Simulation summary

bixbyite In2O3 (Ia-3), Cu on In's site, charge -1, spin 1/2, on the In site with 6 O at a mean 2.19 Å, about C2 symmetry, nucleus: Cu with 4 O at 1.99 to 2.17 Å, part of the defect and with the most spin; r2SCAN on HSE06 geometries (remark: not checked against measurements); ⁶³Cu quadrupole coupling constant CQ 91.5 MHz
gas-phase reaction YCp2Br → YCp2 + Br; r2SCAN-D4//PBE0-D3(BJ) (remark: not checked against measurements); bond dissociation enthalpy, ΔH_298 473.4 kJ mol⁻¹
Si36F8O68 model of FSG (SiOF) containing 7 atom % F, one NH3 molecule, at one supercell's bottleneck, ringed by 8 Si and 8 O atoms and centred 1.71 Å from the nearest atom of the empty host, with a closest H–O contact of 2.15 Å; r2SCAN on r2SCAN+rVV10 geometries (remark: not checked against measurements; the glass is a bond-switching model; a lower path may be missing); permeation barrier (highest point on the lowest-barrier path through the glass, relative to the free gas) 0.70 eV; energy barrier for diffusion along the easiest path through the glass (highest point minus lowest-energy site) 1.09 eV
clean Co(0001), band of the symmetric C-H stretch of CH2 bonded to C and S (one mode per cell) at the reacting site after the step EtSH → SEt* + H* (EtSH dissociates at a bond to H), A_cell = 0.8 nm²; rev-vdW-DF2 (remark: the product may have lower forms); ⟨d⟩ of the stretching bonds 1.101 Å
w-AlN, (0001) thin film under -2% biaxial strain; DFT-r2SCAN (remark: not checked against measurements); unit-cell parameter a 3.045 Å; lattice parameter c 5.032 Å
gas-phase dissociation CFCl2Br⁺ (in loosely held pieces) → CCl2Br⁺ + F; ωB97M-V//ωB97X-D3(BJ) (remark: not checked against measurements); E_diss at 0 K 2.08 eV
abstraction reaction MoOCl4 + SiH3 → MoOCl3 + SiH3Cl in the gas phase; ωB97X-D3(BJ); d(Mo-Cl) for the reacting bond of reactant 1 2.27 Å; MBO of the reacting Mo–Cl bond in reactant 1 1.09; Hirshfeld charge of Mo in the first reactant 0.82 e
Hf(NMe2)4 adsorbed on bare rutile TiO2(110), intact molecule, surface coverage 0.87 nm^-2; RPBE-D3//r2SCAN+rVV10 (remark: not checked against measurements; partly dissociated, with a bond stretched by over 18%; the gap nearly closes, so it's sensitive to the cell and method; depends on the slab's thickness; at best metastable, as a reacted form is lower in r2SCAN+rVV10); adsorption energy, negative when adsorption is favourable -2.07 eV
monoclinic ZrO2 (P21/c), C on O's site, charge +1, spin 1/2, on the O site with 3 Zr at a mean 2.09 Å, about C1 symmetry, nucleus: O with 4 Zr at 2.16 to 2.29 Å, 2.65 Å from the atom with the most spin; DFT-HSE06 (remark: this charge is never the stable one); ¹⁷O isotropic hyperfine coupling constant -9.96 MHz; anisotropic ¹⁷O hyperfine coupling constant b (A∥ = a + 2b) -4.41 MHz; oxygen-17 quadrupole coupling constant (QCC) -0.99 MHz; asymmetry of the EFG tensor 0.39; spin-up minus spin-down electron count in the atom's Voronoi cell 0.027 electrons; net s-electron spin within the atom's projector augmented-wave sphere 0.001 electrons
amorphous 5:1:3 indium-gallium-zinc oxide, O atom (neighbours Ga at 1.84 Å (which has 4 O), In at 2.09 Å (5 O), In at 2.14 Å (6 O)), melt-quench model no. 2, without defects; r2SCAN ΔSCF (remark: not checked against measurements; a learned potential made the glass); O 1s core-level binding energy shift relative to the O average in the defect-free film 0.29 eV
the reaction CH3Br* → CH3* + Br* on Si-terminated NbSi2(10-12); optB88-vdW//rev-vdW-DF2 (remark: not checked against measurements); reaction energy for separately adsorbed reactants and products -1.87 eV
gaseous MoI2, name: molybdenum diiodide; CCSD(T)//ωB97X-D3(BJ) (remark: not checked against measurements; probably a little low, as the bonds to iodine come out too short); vertical electron affinity EA_v 2.19 eV; negative-ion vertical detachment energy 2.90 eV
Cu2O(100) with 5.6 bridging OH per nm² (a model of copper's native oxide), MoCl5 adsorbed on a full inhibitor layer of acetic acid (bound by AcOH + OH* → C2H3O2* + H2O; 5.6 per nm²), 1.43 nm² cell; HSE06-D3(BJ)//r2SCAN+rVV10 (remark: not checked against measurements; its electronic state is in doubt); molecular adsorption energy (negative if bound) -0.76 eV
TaCl5 on a-Si3N4 with 4.3 NH2 and 4.3 NH per nm², intact molecule, surface coverage 0.86 nm^-2; rev-vdW-DF2//r2SCAN+rVV10 (remark: not checked against measurements; one small patch, and a learned potential made the glass; the surface is metastable, as it has a lower form; a bond of the surface opens); adsorption energy, negative when adsorption is favourable -1.79 eV
Ruddlesden-Popper phase Sr2HfO4, (001)-oriented film, -2% in-plane biaxial strain, Pbca phase; r2SCAN+rVV10 (remark: not checked against measurements); effective coordination number of Hf 6; largest deviation of Hf from its ideal lattice site 0.00 Å; largest deviation of O from its ideal lattice site 0.40 Å
aqueous reaction Si(OH)(CH3)2(OSi(OH)3) + H3PO4 → Si(OH)(CH3)2(OP(O)(OH)2) + Si(OH)4, un-ionized molecules at 1 M in pure water, without explicit solvation; ωB97M-V/C-PCM//B3LYP-D4 (remark: checked against only a few measurements); ΔrG(25 °C) 0.8 kJ mol⁻¹
a-SiO2 (4.1 OH/nm²), reaction O-H* + Ge2H6 → O-GeH2(GeH3)* + H2, slab cell with a surface area of 1.45 nm²; r2SCAN+rVV10 (remark: one patch of a glass that a learned potential made; the slab has a lower form); H-H separation at the saddle point (bond formed in the reaction) 0.80 Å; dTS(Ge–O) of the bond formed in the reaction 2.88 Å; dTS(O–H) of the bond cleaved in the reaction 1.70 Å; dTS(Ge–H) of the bond cleaved in the reaction 2.03 Å; lower bound for the imaginary normal-mode frequency of the first-order saddle point 221 1/cm; ZPE correction to the transition-state energy, relative to the separated reactants -0.02 eV
gas-phase dissociation GeCl(OEt)⁺ → GeCl + OEt⁺ (rearranged); ωB97M-V//ωB97X-D3(BJ) (remark: not checked against measurements); E_diss at 0 K 0.59 eV
clean Mo(110), reaction Hf(NMe2)4 → C8H23HfN4* + H* (by C-H scission; Hf(NMe2)4 = tetrakis(dimethylamido)hafnium) at a full inhibitor layer of trimethoxy(propyl)silane (bound by Si(nPr)(OMe)3 → SiC5H13O2* + CH2O* + ½ H2; 2.0 per nm²), surface cell area 1.54 nm², p = 10 Pa; transition-state theory on rev-vdW-DF2//r2SCAN+rVV10 (remark: not checked against measurements; the inhibitors move aside, over an unknown barrier; with estimated vibrations); Arrhenius activation energy of the reaction from the adsorbed state at 250 °C 0.96 eV; log10 of the rate constant from the adsorbed state in s⁻¹ at 250 °C -0.2; lg(k_rev/s⁻¹), T = 250 °C 3.1; base-10 logarithm of the reactive sticking coefficient, 250 °C -14.1
H–Si(100)(2×1) with one Si–H bond per dimer atom, C atom (in C10H24MoN3; bonded to N and 3 C; one of 2 alike) of the adsorbed product of the step Si-H* + Mo(NtBu)2(NMe2)2 → Si-Mo(NtBu)2(NMe2)* + HNMe2, coverage 0.85 × 10¹⁴ cm⁻²; PBEsol ΔSCF on r2SCAN+rVV10 geometries (remark: not checked against measurements; the product may have lower forms); core-level C 1s binding-energy shift (relative to C bonded to N and 3 C in gaseous Mo(NtBu)2(NMe2)2) -0.29 eV
the reaction AlH(N(CH3)2)* → Al(N(CH3)2)* + H* on Al/Sc-terminated Al3Sc(111); rev-vdW-DF2; Al-H separation at the saddle point for the dissociating bond 2.43 Å; abs(ν_imag) at the TS, rigid slab 323 1/cm; Q_ads^TS (Bader, net) -0.84 e; zero-point vibrational energy correction to the forward reaction barrier -0.05 eV
baddeleyite-type HfO2, H-F pair (H_i–F_O), O site in a shell of 3 Hf, mean radius 2.08 Å, charge states +2 and +1 with net moments of 0 μB and 1 μB respectively; DD-r2SCAN (remark: one charge is never the lowest (negative U); the pair isn't bound at some charges; such values missed their lab check); Franck–Condon relaxation energy in charge state +2 after a vertical transition from charge state +1 1.12 eV; mean number of phonons emitted (Huang–Rhys factor) on relaxing in charge state +2 from the charge +1 geometry 28; effective phonon frequency ħΩ for charge state +2 in the +2/+1 configuration coordinate diagram 33 meV; effective phonon frequency ħΩ for charge state +1 in the +2/+1 configuration coordinate diagram 31 meV
H–Rb pair (neutral atoms, isolated), lowest electronic state found, head-on collision, vs. center-of-mass energy; scalar-relativistic LDA (remark: not checked against measurements); distance of closest approach r0 at E = 1000 eV 0.175 Å; distance of closest approach r0 at E = 3000 eV 0.0918 Å
amorphous InGaZnO4 (cooled at 270 K/ps), Ga atom (bonded to 4 O; 2.55 Å from the defect) at interstitial H (charge -1; as H on metal; nearest metals Zn at 1.6 Å, In at 1.8 Å, Ga at 2.5 Å, Zn at 3.0 Å and In at 3.2 Å); HSE06 on r2SCAN geometries (remark: such values missed their lab check; a learned potential made the glass; usually not the lowest form at this charge); C_Q (e²qQ/h) of ⁷¹Ga 19.0 MHz